PBEsol predicts that the (100) surface of V9Ir (space group C2/m) (12.0 Å film) has a mean density of states in a window of roughly ±0.2 eV centred on EF of 1.325 states/eV per atom.
SevenNet-0 (machine-learned potential) gives TaCrN (space group P31m) an elastic constant C44 of 85.21 GPa, a Poisson's ratio (Hill) of 0.379, an aggregate compressional wave velocity VP of 5.600 km s⁻¹, a polycrystalline transverse sound velocity of 2.475 km s⁻¹ and a Debye temperature (elastic) of 366.8 K.
TM gives the (100) face of ordered HgSe0.4Te0.6 (space group I-4m2) (slab thickness = 9.0 Å) a calculated band gap of 0.7 eV.
optB88-vdW predicts that HfGaAl (space group P4/nmm) (remark: doubtful: it includes the strain energy of another functional's geometry) has an enthalpy of formation of -0.4 eV per atom.
HSE06 gives Sc4NiCu3 (space group P4/mmm) (remark: doubtful: it includes the strain energy of another functional's geometry) an enthalpy of formation of -0.3 eV per atom.
r2SCAN+SOC predicts that Bi_Ga (q = 0) (12-fold site) in Sr5Ga5Bi (space group P-6m2) (33-atom supercell, referenced to the pure elements) (remark: doubtful: it includes the strain energy of another functional's geometry) has a formation energy E_f of 1.0 eV.
PBEsol gives Sn3As2Se6 (space group P-3) a mean density of states in a window of roughly ±0.4 eV centred on EF of 0.227 states/eV per atom.
PBEsol+D3 predicts that a 2D form of BiSbSe2Te (space group R3m) (1 ML) has an E_vac − E_VBM of 5.4 eV.
PET-OMat-S (machine-learned potential) predicts that the (010) face of Mn2Rh3Ge (space group Cmmm) (slab thickness = 19.2 Å) has a γ_surf of 1.4 J m⁻².
PBEsol gives Mg3RhIn3 (space group P63/mmc) a mean density of states in a window of roughly ±0.4 eV centred on EF of 0.378 states/eV per atom.
EAM (force field) predicts that the (11-20) face of AuAg (space group P-6m2) (slab thickness = 4.3 Å) has a γ_surf of 1.2 J m⁻².
GAM gives eta-Ti4Cu2O a mean density of states in a window of roughly ±0.4 eV centred on EF of 0.940 states/eV per atom, a spin polarization near the Fermi level of -4.61 % and a maximum local spin moment of 0.201 μ_B.
PBEsol predicts that AgCu5Zn4 (space group P4/mmm) has an average volume per atom of 13 Å³ per atom.
PBEsol gives Nb_Ta (site 3 of 5) in Ta5Ti3C8 (space group R3m) (x_Nb = 20%) a mean density of states in a window of roughly ±0.4 eV centred on EF of 0.293 states/eV per atom.
r2SCAN gives the (001) surface of Au5Ag6Cu (space group Immm) (18.1 Å film) a calculated band gap of 0.0 eV.
r2SCAN+SOC gives the (100) face of Nb8Ir (space group I4/mmm) (slab thickness = 4.8 Å) a mean density of states in a window of roughly ±0.2 eV centred on EF of 1.010 states/eV per atom.